{"compound": "one Cl atom on isolated graphene with one C6 ring removed and the dangling bonds of its 6 rim carbons each saturated by one H", "method": "rev-vdW-DF2 on r2SCAN+rVV10 geometries", "remark": "barely checked against measurements", "change in adsorption energy from the pristine sheet to the deepest site, negative if more strongly bound [eV]": -0.66}